Computed values

| crystal | case | theory | remark | result |
|---|---|---|---|---|
| Be-substituted 3C-SiC (F-43m) at a doping level of 3.0×10²¹ atoms/cm³ (6.25% of Si lattice positions) | neutral dopants in a periodic supercell, lattice constants fixed at the undoped r2SCAN values, -43m site symmetry, without SOC | DFT (r2SCAN) | the same calculation in HSE06 missed its lab check; another form is close in energy, and other methods may prefer it | plasma effective mass of holes (undoped host, rigid bands, same carrier density) 0.764 mₑ; unscreened plasma energy of the undoped host in the rigid-band approximation at the same hole concentration 3.30 eV |
| heavily Mg-doped InAlP2 (P-4m2) with 3.12% substitution on the In sublattice (3.4×10²⁰ cm⁻³) | ordered alloy supercell, periodic charge-neutral doping, pristine r2SCAN lattice constants, SOC not included | TASK on r2SCAN geometries | the same calculation in HSE06 missed its lab check | hole effective mass from the plasma frequency (undoped host in jellium, same p) 0.581 mₑ; unscreened free-carrier plasma energy of the dopant-free host under p-type jellium doping to the same carrier concentration 0.898 eV |
| heavily selenium-doped AlSb (F-43m, 1.1×10²¹ dopant atoms/cm³ on 6.25% of the antimony sites) | neutral dopants in a periodic supercell, lattice constants fixed at the undoped r2SCAN+rVV10 values, without SOC | LAK on r2SCAN geometries | the same calculation in HSE06 missed its lab check; the sampled k-points may miss some valleys | optical effective mass of the undoped host with the same number of electrons added in a jellium background 0.414 mₑ; intraband plasma frequency of the pure host at equal electron doping with a homogeneous neutralizing background 1.89 eV |
| 2H-MoS2 (space group P63/mmc) with Re replacing 4.17% of the Mo atoms (7.7×10²⁰ cm⁻³) | layered crystal in bulk form, neutral dopant superlattice, r2SCAN+rVV10 cell parameters of the undoped host, SOC excluded | r2SCAN on r2SCAN+rVV10 geometries | the same calculation in HSE06 missed its lab check | optical effective mass for the same electron doping modeled by a rigid Fermi-level shift in the undoped host 0.710 mₑ; unscreened free-carrier plasma energy from rigid filling of the undoped host's conduction bands to the same electron concentration 1.22 eV |
| AlSb (F-43m) with Te on 6.25% of the Sb sites (1.1×10²¹ cm⁻³) | periodic array of neutral dopants, at the undoped r2SCAN+rVV10 lattice, no spin-orbit coupling | HSE06 on r2SCAN geometries | this method missed its lab check; the sampled k-points may miss some valleys | optical effective mass of the undoped host with the same number of electrons added in a jellium background 0.381 mₑ; intraband plasma frequency of the pure host at equal electron doping with a homogeneous neutralizing background 1.97 eV |
| GaP (space group F-43m) doped with 3.9×10²⁰ cm⁻³ Se occupying 1.56% of the P sublattice | periodic dopants in the neutral charge state, lattice vectors of the r2SCAN-relaxed undoped host, spin-orbit effects omitted | DFT (r2SCAN) | the same calculation in HSE06 missed its lab check; the sampled k-points may miss some valleys | optical effective mass of the undoped host with the same number of electrons added in a jellium background 0.396 mₑ; intraband plasma frequency of the pure host at equal electron doping with a homogeneous neutralizing background 1.16 eV |
| 2H-MoTe2 (space group P63/mmc) with Nb replacing 2% of the Mo atoms (2.6×10²⁰ cm⁻³) | layered crystal in bulk form, neutral dopant superlattice, r2SCAN+rVV10 cell parameters of the undoped host, SOC excluded | r2SCAN on r2SCAN+rVV10 geometries | the same calculation in HSE06 missed its lab check | plasma effective mass of holes (undoped host, rigid bands, same carrier density) 1.30 mₑ; unscreened plasma energy of the undoped host in the rigid-band approximation at the same hole concentration 0.524 eV |
| lanthanum-doped cubic SrTiO3 (space group Pm-3m), 12.5% Sr-site substitution, 2.1×10²¹ cm⁻³ | periodic dopants in the neutral charge state, lattice vectors of the r2SCAN-relaxed undoped host, spin-orbit effects omitted | LAK on r2SCAN geometries | the same calculation in HSE06 missed its lab check; forms that distort the whole host were lower | optical effective mass for the same electron doping modeled by a rigid Fermi-level shift in the undoped host 0.818 mₑ; unscreened free-carrier plasma energy from rigid filling of the undoped host's conduction bands to the same electron concentration 1.88 eV |
| heavily Sb-doped Si3Ge (P-4m2) with 1.04% substitution on the Si sublattice (3.8×10²⁰ cm⁻³) | long-range-ordered alloy, q = 0 dopant with periodic images, nearest neighbors 2 Si and 2 Ge, r2SCAN lattice of the undoped host, site point group mm2, no SOC | HSE06 on r2SCAN geometries | this method missed its lab check; another form is close in energy, and other methods may prefer it | optical effective mass for the same electron doping modeled by a rigid Fermi-level shift in the undoped host 0.422 mₑ; unscreened free-carrier plasma energy from rigid filling of the undoped host's conduction bands to the same electron concentration 1.11 eV |
| niobium-doped cubic SrTiO3 (space group Pm-3m), 6.25% Ti-site substitution, 1.0×10²¹ cm⁻³ | periodic dopants in the neutral charge state, lattice vectors of the r2SCAN-relaxed undoped host, spin-orbit effects omitted | HSE06 on r2SCAN geometries | this method missed its lab check; forms that distort the whole host were lower | optical effective mass for the same electron doping modeled by a rigid Fermi-level shift in the undoped host 0.692 mₑ; unscreened free-carrier plasma energy from rigid filling of the undoped host's conduction bands to the same electron concentration 1.45 eV |
| BAs (F-43m) with Si on 6.25% of the B sites (2.3×10²¹ cm⁻³) | periodic array of neutral dopants, at the undoped r2SCAN lattice, no spin-orbit coupling | HSE06 on r2SCAN geometries | this method missed its lab check | optical effective mass for the same electron doping modeled by a rigid Fermi-level shift in the undoped host 0.392 mₑ; unscreened free-carrier plasma energy from rigid filling of the undoped host's conduction bands to the same electron concentration 2.83 eV |
| Sb-doped anatase TiO2 (I41/amd) with 3.12% of the Ti sites substituted (9.1×10²⁰ cm⁻³) | periodic dopants in the neutral charge state, lattice vectors of the r2SCAN-relaxed undoped host, spin-orbit effects omitted | LAK on r2SCAN geometries | the same calculation in HSE06 missed its lab check | optical effective mass for the same electron doping modeled by a rigid Fermi-level shift in the undoped host 0.905 mₑ; unscreened free-carrier plasma energy from rigid filling of the undoped host's conduction bands to the same electron concentration 1.18 eV |
| GaP (space group F-43m) doped with 7.7×10²⁰ cm⁻³ C occupying 3.12% of the P sublattice | periodic dopants in the neutral charge state, lattice vectors of the r2SCAN-relaxed undoped host, spin-orbit effects omitted | DFT (r2SCAN) | the same calculation in HSE06 missed its lab check | plasma effective mass of holes (undoped host, rigid bands, same carrier density) 0.456 mₑ; unscreened plasma energy of the undoped host in the rigid-band approximation at the same hole concentration 1.53 eV |
| α-Ga2O3 (R-3c) doped with Cl on 4.17% of the O sites (2.6×10²¹ cm⁻³) | periodic dopants in the neutral charge state, lattice vectors of the r2SCAN-relaxed undoped host, spin-orbit effects omitted | LAK on r2SCAN geometries | the same calculation in HSE06 missed its lab check | optical effective mass for the same electron doping modeled by a rigid Fermi-level shift in the undoped host 0.533 mₑ; unscreened free-carrier plasma energy from rigid filling of the undoped host's conduction bands to the same electron concentration 2.59 eV |
| Si3Ge (P-4m2) with B on 0.521% of the Si sites (1.9×10²⁰ cm⁻³) | ordered alloy, periodic array of neutral dopants, site beside 4 Si, at the undoped r2SCAN lattice, site symmetry -42m, no spin-orbit coupling | LAK on r2SCAN geometries | the same calculation in HSE06 missed its lab check; another form is close in energy, and other methods may prefer it | plasma effective mass of holes (undoped host, rigid bands, same carrier density) 0.328 mₑ; unscreened plasma energy of the undoped host in the rigid-band approximation at the same hole concentration 0.890 eV |
| SiGe (space group F-43m) doped with 7.3×10²⁰ cm⁻³ Be occupying 3.12% of the Ge sublattice | ordered alloy supercell, periodic charge-neutral doping, pristine r2SCAN lattice constants, SOC not included | DFT (r2SCAN) | the same calculation in HSE06 missed its lab check | plasma effective mass of holes (undoped host, rigid bands, same carrier density) 0.347 mₑ; unscreened plasma energy of the undoped host in the rigid-band approximation at the same hole concentration 2.41 eV |
| Tl-doped Si3Ge (P-4m2, 1.5×10²¹ cm⁻³, 4.17% of Si sites substituted) | long-range-ordered alloy, q = 0 dopant with periodic images, nearest neighbors 2 Si and 2 Ge, r2SCAN lattice of the undoped host, site point group mm2, no SOC | TASK on r2SCAN geometries | the same calculation in HSE06 missed its lab check; another form is close in energy, and other methods may prefer it | plasma effective mass of holes (undoped host, rigid bands, same carrier density) 0.344 mₑ; unscreened plasma energy of the undoped host in the rigid-band approximation at the same hole concentration 2.46 eV |
| InAlP2:Si (space group P-4m2) with Si substituting 6.25% of P, [Si_P] = 1.4×10²¹ cm⁻³ | ordered alloy supercell, periodic charge-neutral doping, pristine r2SCAN lattice constants, SOC not included | LAK on r2SCAN geometries | the same calculation in HSE06 missed its lab check | plasma effective mass of holes (undoped host, rigid bands, same carrier density) 0.733 mₑ; unscreened plasma energy of the undoped host in the rigid-band approximation at the same hole concentration 1.60 eV |
| 2H-MoS2 (space group P63/mmc) with Ta replacing 3.12% of the Mo atoms (5.8×10²⁰ cm⁻³) | layered crystal in bulk form, neutral dopant superlattice, r2SCAN+rVV10 cell parameters of the undoped host, SOC excluded | TASK on r2SCAN+rVV10 geometries | the same calculation in HSE06 missed its lab check | plasma effective mass of holes (undoped host, rigid bands, same carrier density) 0.811 mₑ; unscreened plasma energy of the undoped host in the rigid-band approximation at the same hole concentration 0.990 eV |
| BP (F-43m) with Ge on 1.56% of the B sites (6.7×10²⁰ cm⁻³) | periodic array of neutral dopants, at the undoped r2SCAN lattice, no spin-orbit coupling | TASK on r2SCAN geometries | the same calculation in HSE06 missed its lab check | optical effective mass for the same electron doping modeled by a rigid Fermi-level shift in the undoped host 0.352 mₑ; unscreened free-carrier plasma energy from rigid filling of the undoped host's conduction bands to the same electron concentration 1.62 eV |